[HSE06 on r²SCAN geometries] GaP (P63mc), slip by 1/3[-12-10] on (10-10), between atomic planes 2.22 Å apart (remark: not checked against measurements): unstable SFE with both in-plane and out-of-plane relaxation = 1330 mJ/m²
[HSE06 on r²SCAN geometries] beryllium oxide (P63mc), 1/3[1-100](0001) slip, in the glide set (remark: not checked against measurements): unstable stacking fault energy γ_usf with relaxation only normal to the slip plane = 1725 mJ/m², generalised stacking fault energy at complete slip, with relaxation restricted to the normal direction = 86.4 mJ/m²
[DFT-r2SCAN] InAs (F-43m), slip by 1/6[11-2] on (111), in the glide set, with 2×10²⁰ free electrons per cm³ (remark: not checked against measurements): unstable stacking fault energy γ_usf with relaxation only normal to the slip plane = 1043 mJ/m², position of the unstable stacking fault as a fraction of the slip vector (normal relaxation only) = 0.5, maximum restoring stress, relaxation along the plane normal only = 13.55 GPa, generalised stacking fault energy at complete slip, with relaxation restricted to the normal direction = 32.8 mJ/m²
[PBEsol on r²SCAN geometries] silicon (Fd-3m), 1/2[1-10](111) slip, in the shuffle set, with 2×10²⁰ free holes per cm³ (remark: not checked against measurements): unstable stacking fault energy γ_usf with relaxation only normal to the slip plane = 1455 mJ/m²
[HSE06 on r²SCAN geometries] zinc selenide (F-43m), 1/6[11-2](111) slip, in the glide set, beside an intrinsic fault, as in twinning (remark: not checked against measurements): unstable stacking-fault energy with the perfect crystal as zero, atoms relaxed only normal to the slip plane = 715 mJ/m², generalised planar fault energy at full slip, measured from the fault-free crystal, with relaxation restricted to the normal direction = 11.5 mJ/m²
[PBEsol on r²SCAN geometries] ZnS (F-43m), slip by 1/2[1-10] on (111), in the shuffle set, with 2×10²⁰ free holes per cm³ (remark: not checked against measurements): unstable stacking fault energy γ_usf with relaxation only normal to the slip plane = 933 mJ/m²
[PBEsol on r²SCAN geometries] HfSi2 (Cmcm), slip by [001] on (010), between atomic planes 1.55 Å apart, axes c < a < b (remark: not checked against measurements): unstable stacking fault energy γ_usf with relaxation only normal to the slip plane = 2220 mJ/m²
[LDA on r²SCAN geometries] Hf (P63/mmc), slip by 1/3[-12-10] on (10-10), under 3% tensile strain along the plane's normal, counting the work against that constant stress (remark: not checked against measurements): unstable stacking fault energy γ_usf with relaxation only normal to the slip plane = 234 mJ/m²
[LDA on r²SCAN geometries] cadmium (P63/mmc), 1/3[1-100](0001) slip (remark: not checked against measurements): unstable stacking fault energy γ_usf with relaxation only normal to the slip plane = 81.3 mJ/m², generalised stacking fault energy at complete slip, with relaxation restricted to the normal direction = 68.3 mJ/m²
[RPBE on r²SCAN geometries] cobalt aluminide (Pm-3m), slip along [001] on the (110) plane (remark: not checked against measurements): unstable stacking fault energy γ_usf with relaxation only normal to the slip plane = 1768 mJ/m²
[LDA on r²SCAN geometries] Ge (Fd-3m), slip by 1/2[1-10] on (111), in the shuffle set, under 2% tensile biaxial strain in the plane (remark: not checked against measurements): unstable SFE with both in-plane and out-of-plane relaxation = 1216 mJ/m²
[LDA on r²SCAN geometries] silicon carbide (F-43m), 1/2[1-10](111) slip, in the shuffle set, under 3% compressive strain along the plane's normal, counting the work against that constant stress (remark: not checked against measurements): unstable stacking fault energy γ_usf with relaxation only normal to the slip plane = 3958 mJ/m²
[RPBE on r²SCAN geometries] rhodium silicide (P213), slip along [100] on the (001) plane, between atomic planes 1.43 Å apart (remark: not checked against measurements): unstable SFE with both in-plane and out-of-plane relaxation = 1293 mJ/m²
[LDA on r²SCAN geometries] tin (I41/amd), slip along [001] on the (010) plane (remark: not checked against measurements): unstable stacking fault energy γ_usf with relaxation only normal to the slip plane = 244 mJ/m²
[RPBE on r²SCAN geometries] intermetallic Cu3Au (Pm-3m), 1/2[1-10](111) slip, between atomic planes 2.22 Å apart, under 3% tensile strain along the plane's normal, counting the work against that constant stress (remark: not checked against measurements): unstable SFE with both in-plane and out-of-plane relaxation = 161 mJ/m²
[LDA on r²SCAN geometries] carbon (Fd-3m), 1/2[1-10](111) slip, in the glide set (remark: not checked against measurements): unstable SFE with both in-plane and out-of-plane relaxation = 5781 mJ/m²
[RPBE on r²SCAN geometries] molybdenum (Im-3m), 1/2[1-11](110) slip (remark: not checked against measurements): unstable stacking fault energy γ_usf with relaxation only normal to the slip plane = 1373 mJ/m²
[LDA on r²SCAN geometries] lead telluride (Fm-3m), 1/2[1-10](111) slip (remark: not checked against measurements; the crystal is soft or unstable, so it depends on the cell's height): unstable stacking fault energy γ_usf with relaxation only normal to the slip plane = 617 mJ/m²
[RPBE on r²SCAN geometries] palladium (Fm-3m), 1/6[11-2](111) slip, under 2% compressive biaxial strain in the plane (remark: not checked against measurements): unstable stacking fault energy γ_usf with relaxation only normal to the slip plane = 169 mJ/m², generalised stacking fault energy at complete slip, with relaxation restricted to the normal direction = 111 mJ/m²
[PBEsol on r²SCAN geometries] Ru (P63/mmc), slip by 1/3[2-1-10] on (0001) (remark: not checked against measurements): unstable stacking fault energy γ_usf with relaxation only normal to the slip plane = 1613 mJ/m²
[PBEsol on r²SCAN geometries] scandium (P63/mmc), 1/3[-12-10](10-11) slip (remark: not checked against measurements): unstable stacking fault energy γ_usf with relaxation only normal to the slip plane = 540 mJ/m²
[RPBE on r²SCAN geometries] rhodium aluminide (Pm-3m), 1/2[1-11](110) slip, under 2% compressive biaxial strain in the plane (remark: not checked against measurements; the energy rises all the way to the end): unstable stacking fault energy γ_usf with relaxation only normal to the slip plane = 1016 mJ/m²
[PBEsol on r²SCAN geometries] nickel disilicide (Fm-3m), slip along [100] on the (001) plane, between atomic planes 1.39 Å apart, under 3% tensile strain along the plane's normal, counting the work against that constant stress (remark: not checked against measurements): unstable SFE with both in-plane and out-of-plane relaxation = 1405 mJ/m²
[PBEsol on r²SCAN geometries] gallium antimonide (F-43m), 1/2[1-10](110) slip (remark: not checked against measurements): unstable stacking fault energy γ_usf with relaxation only normal to the slip plane = 1067 mJ/m²
[PBEsol on r²SCAN geometries] boron arsenide (F-43m), 1/2[1-10](111) slip, in the shuffle set, under 2% tensile biaxial strain in the plane (remark: not checked against measurements): unstable SFE with both in-plane and out-of-plane relaxation = 2738 mJ/m²
[PBEsol on r²SCAN geometries] titanium aluminide (P4/mmm), 1/2[1-10](111) slip, under 2% tensile biaxial strain in the plane (remark: not checked against measurements): unstable stacking fault energy γ_usf with relaxation only normal to the slip plane = 935 mJ/m²
[HSE06 on r²SCAN geometries] indium phosphide (P63mc), 1/3[2-1-10](0001) slip, in the shuffle set (remark: not checked against measurements): unstable SFE with both in-plane and out-of-plane relaxation = 987 mJ/m²
[DFT-r2SCAN] hafnium diboride (P6/mmm), slip along [0001] on the (11-20) plane, between atomic planes 1.57 Å apart (remark: not checked against measurements): unstable SFE with both in-plane and out-of-plane relaxation = 3468 mJ/m², position of the unstable stacking fault as a fraction of the slip vector (normal and lateral relaxation) = 0.37
[LDA on r²SCAN geometries] aluminum nitride (F-43m), 1/2[1-10](111) slip, in the glide set (remark: not checked against measurements): unstable stacking fault energy γ_usf with relaxation only normal to the slip plane = 8527 mJ/m²
[DFT-r2SCAN] niobium carbide (Fm-3m), 1/6[-1-12](111) slip (remark: not checked against measurements): unstable stacking fault energy γ_usf with relaxation only normal to the slip plane = 1632 mJ/m², position of the unstable stacking fault as a fraction of the slip vector (normal relaxation only) = 0.55, maximum restoring stress, relaxation along the plane normal only = 24.97 GPa, generalised stacking fault energy at complete slip, with relaxation restricted to the normal direction = 768 mJ/m²
[PBEsol on r²SCAN geometries] Cu3Ge (Pmmn), slip by [001] on (010), between atomic planes 2.08 Å apart, axes b < c < a (remark: not checked against measurements): unstable stacking fault energy γ_usf with relaxation only normal to the slip plane = 941 mJ/m²
[PBEsol on r²SCAN geometries] cadmium telluride (F-43m), 1/2[1-10](110) slip (remark: not checked against measurements): unstable stacking fault energy γ_usf with relaxation only normal to the slip plane = 549 mJ/m²